DFT results

Task: estimate the DFT-PBE result for AuNaTe (P63/mmc).
Answer: formation energy from the elements -0.54 eV per atom

Task: estimate the DFT-PBE result for manganese tetraboride (MnB4) (Pnnm).
Answer: formation energy from the elements -0.28 eV per atom

Q: What does r2SCAN+rVV10 give for NiS2Se3Ta2 (Cmcm)?
A: The formation energy from the elements is -0.93 eV per atom.

Q: What does DFT (r2SCAN) give for MoP6 (Cmmm)?
A: The formation energy from the elements is -0.12 eV per atom.

Task: estimate the r2SCAN+U result for AlWF6 (P-1).
Answer: formation energy from the elements -3.07 eV per atom

Q: What does optB86b-vdW give for trifluorosilane (SiHF3) (R3m)?
A: The formation energy from the elements is -2.41 eV per atom.

Task: estimate the DFT (r2SCAN) result for FeNa2NiO4 (P2/m).
Answer: formation energy from the elements -1.56 eV per atom

Task: estimate the DFT (r2SCAN) result for Ir2LiTh (Fm-3m) (spin polarization neglected).
Answer: formation energy from the elements -0.46 eV per atom

Q: What does hybrid DFT (HSE06) give for Na3LiRe4O16 (P-1)?
A: The formation energy from the elements is -1.81 eV per atom.

Task: estimate the DFT-PBE result for RhTeZr (F-43m).
Answer: formation energy from the elements -0.65 eV per atom

Task: estimate the r2SCANh result for NaSbTe2 (R-3m).
Answer: formation energy from the elements -0.54 eV per atom

Q: What does DFT (r2SCAN) give for CaHg2 (P6/mmm)?
A: The formation energy from the elements is -0.53 eV per atom.
When CaHg2 (phase not stated) is measured, the formation enthalpy is -169 kJ/mol (298 K, Knudsen effusion mass spectrometry).